compound, space group, system, functional, remark, result, measured
VNIF₃, P1̄, -, r2SCANh, -, "theoretical direct gap E_g,dir 2.276 eV", -
V₄GaGe, P4/mmm, "+2% (001) biaxial strain, out-of-plane dimension fixed", SevenNet-l3i5 (machine-learned potential), -, frequency of the lowest Γ-point optical mode (negative values denote imaginary frequencies) 102.5 cm^-1, -
Ba2AgAu4As3, P-4m2, on the lattice of Ba2AgAu4Sb3, rSCAN, -, density of states N(E) averaged over approximately E_F ± 0.2 eV 0.331 states/eV per atom, -
Ti4PdAg3, P4/mmm, -, MACE-MPA-0 (machine-learned potential), -, volume 16.8 Å³/atom, -
SrCuZn, P4/nmm, -, HSE06 hybrid DFT, doubtful: it includes the strain energy of another functional's geometry, ΔE_f -0.10 eV/atom, -
CsKAgSb, P2₁/m, (001) in-plane biaxial strain of -3.6%, vdW-DF-cx, -, strain-induced change in total energy 6.749 meV/atom; ⟨σ_∥⟩ (tension positive) -0.820 GPa, -
Be2Ge2P3Bi, C2, -, PET-OMat-S (machine-learned potential), -, volume 20.1 Å³/atom, -
Mg₂AuGaSe₄, I4̄2m, -, AM05, without LO-TO splitting, highest Γ-point phonon frequency 285 cm^-1, -
CdHgSnGeAs₄, I4̄, -, MS1, -, density of states N(E) averaged over approximately E_F ± 0.4 eV 0.150 states/eV per atom; energy relative to the composition-weighted average of Cd₂SnGeAs₄ and Hg₂SnGeAs₄ in their I4̄2m forms 0.996 meV/atom, -
Na₂Cd₂F₄BrCl, I4mm, -, SevenNet-0 (machine-learned potential), without LO-TO splitting, highest Γ-point phonon frequency 394 cm^-1, -
KMgSb, P4/nmm, -, DFT (PBEsol), -, ΔE_f -0.59 eV/atom, -
Cd₃HgTe₄, R3m, "+2.25% uniaxial deformation along [11̄00], cell otherwise fixed", r2SCAN meta-GGA, -, strain-induced change in total energy 3.435 meV/atom; tension-positive uniaxial stress 1.369 GPa, -
V₂Pd, P4/nmm, -, DFT (PBEsol), -, room-temperature resistivity 21.9 μΩ cm, -
K2MgGeO4, I-4, -, SevenNet-l3i5 (machine-learned potential), -, second-order elastic constant C44 33.57 GPa; Hill-averaged Poisson ratio 0.306; aggregate compressional wave velocity V_P 5.345 km s⁻¹; transverse acoustic velocity v_T in polycrystalline form 2.824 km s⁻¹; Θ_D (elastic) 371.7 K, -
stannite-type Cu₂ZnSnS₄, -, -, r2SCAN meta-GGA, -, unit-cell parameter a 5.404 Å; c 10.85 Å; D_calc 4.604 g/cm3; mean nearest-neighbor separation 2.320 Å; minimum first-shell coordination distance d_min of S 2.296 Å; distance from S to its farthest first-shell neighbor 2.440 Å, "a = 5.427, c = 10.848 Å (kesterite, powder, X-ray diffraction), density 4.567 g/cm³ (kesterite, powder, X-ray density, X-ray diffraction)"
CsRbNaP, P6₃mc, -, r2SCAN meta-GGA, -, conduction-band effective mass 0.19 m0, -